First-principles data

| formula | case | method | remark | total energy relative to the wurtzite structure [meV per formula unit] |
|---|---|---|---|---|
| B1-phase GaN with Mg occupying 8.33% and Ti occupying 8.33% of cation sites | zero external stress, random alloy modelled by one Ga<sub>40</sub>Mg<sub>4</sub>Ti<sub>4</sub>N<sub>48</sub> SQS | r2SCAN | the same calculation in r2SCAN+rVV10 missed its lab check | 697.5 |
| zinc-blende-type AlN alloyed with Ca and Si at cation fractions of 25% and 25%, respectively | zero external stress, random alloy modelled by one Al<sub>24</sub>Ca<sub>12</sub>Si<sub>12</sub>N<sub>48</sub> SQS | HSE06 on r2SCAN+rVV10 geometries | not checked against measurements | 121.5 |
| cubic rocksalt (B1) AlN doped with silicon on 12.5% of the cation sites, charge-balanced by vacancies on 4.17% of the cation sites | zero external stress, random alloy modelled by one Al<sub>40</sub>Si<sub>6</sub>N<sub>48</sub> SQS | r2SCAN+rVV10 | this method missed its lab check | 319.5 |
| gadolinium-doped Al<sub>0.67</sub>Sc<sub>0.33</sub>N, hexagonal BN-like polymorph with planarity enforced, 2.08% cation-site doping | zero external stress, random alloy modelled by one Al<sub>31</sub>Sc<sub>16</sub>GdN<sub>48</sub> SQS | LDA | not checked against measurements | 39.7 |
| cubic zinc-blende AlN with Hf substituted on 12.5% of the cation sites and 4.17% of the cation sites left vacant for charge compensation | zero external stress, random alloy modelled by one Al<sub>40</sub>Hf<sub>6</sub>N<sub>48</sub> SQS | LDA | not checked against measurements | 86.7 |
| Ga-substituted Al<sub>0.83</sub>Sc<sub>0.17</sub>N in the rocksalt structure (Ga cation-site fraction 33.3%) | zero external stress, random alloy modelled by one Al<sub>24</sub>Ga<sub>16</sub>Sc<sub>8</sub>N<sub>48</sub> SQS | HSE06 on r2SCAN+rVV10 geometries | the same calculation in r2SCAN+rVV10 missed its lab check | 409.5 |
| layered hexagonal Al<sub>0.67</sub>Sc<sub>0.33</sub>N with Si donors on 12.5% of the cation sublattice and compensating metal-site vacancies on 4.17% of it, flat layers imposed | zero external stress, random alloy modelled by one Al<sub>24</sub>Sc<sub>16</sub>Si<sub>6</sub>N<sub>48</sub> SQS | PBEsol | not checked against measurements | 86.1 |
| held-flat layered hexagonal Al<sub>0.83</sub>Sc<sub>0.17</sub>N with O on the anion sublattice (6.25% of sites) and compensating vacancies on the cation sublattice (2.08% of sites) | zero external stress, random alloy modelled by one Al<sub>39</sub>Sc<sub>8</sub>N<sub>45</sub>O<sub>3</sub> SQS | PBEsol | not checked against measurements | 99.1 |
| ZB AlN:Hf,C (8.33% of cations replaced by Hf, 8.33% of anions by C) | zero external stress, random alloy modelled by one Al<sub>44</sub>Hf<sub>4</sub>C<sub>4</sub>N<sub>44</sub> SQS | HSE06 on r2SCAN+rVV10 geometries | not checked against measurements | 84.4 |
| B1-phase GaN with Mg occupying 4.17% and Hf occupying 4.17% of cation sites | zero external stress, random alloy modelled by one Ga<sub>44</sub>Mg<sub>2</sub>Hf<sub>2</sub>N<sub>48</sub> SQS | r2SCAN | the same calculation in r2SCAN+rVV10 missed its lab check | 814.2 |
| erbium-doped AlN, hexagonal BN-like polymorph with planarity enforced, 50% cation-site doping | zero external stress, random alloy modelled by one Al<sub>24</sub>Er<sub>24</sub>N<sub>48</sub> SQS | PBEsol | not checked against measurements | 108.4 |
| layered hexagonal (held flat) GaN with Sc on 41.7% of the cation sites, with the dopants filling whole columns along c | stress-free, Ga28Sc20N48 cell | r2SCAN | not checked against measurements | 158.3 |